First-principles data

We ran transition-state theory on rev-vdW-DF2//r²SCAN+rVV10 on the reaction Ru(EtCp)* + H2 → RuH* + EtCpH on amorphous HfO2 (6.7 OH per nm²) after chemisorption of (ethylcyclopentadienyl)(dimethylpentadienyl)ruthenium as O-Ru(EtCp)* at O-H* sites with release of Hdmpd (1.19 nm² cell, gas at 10 Pa) (remark: not checked against measurements; from a constrained structure, not a true saddle; one patch of a glass that a learned potential made; the reference surface relaxed to a lower form; with estimated vibrations) and found that its log10(net TOF / s⁻¹) at 150 °C, without competing reactions is -27.1, its log10(net TOF / s⁻¹) at 250 °C, without competing reactions is -20.4, its log10(net TOF / s⁻¹) at 350 °C, without competing reactions is -15.9 and its log10(net TOF / s⁻¹) at 450 °C, without competing reactions is -12.7. When MoCl5 adsorbed on a full inhibitor layer of 2,2,6,6-tetramethyl-3,5-heptanedione (enol) (bound by Hthd → C11H19O2* + ½ H2; 1.7 per nm²), less one molecule per cell, on bare TiN(100) (1.78 nm² cell, gas at 10 Pa) is calculated with transition-state theory on r²SCAN+rVV10 (remark: not checked against measurements; its electronic state is in doubt; with estimated vibrations), the log10 θ_mol,eq (fractional, non-reactive) at 400 °C is 0.0.